{"compound": "hexagonal RuNi2Cu", "space_group": "#187", "method": "DFT (PBEsol)", "Debye temperature from elastic wave velocities [K]": 445.9}
{"compound": "orthorhombic BaPb2SrO4", "space_group": "#65", "method": "MACE-MPA-0 (machine-learned potential)", "Debye temperature from elastic wave velocities [K]": 274.2}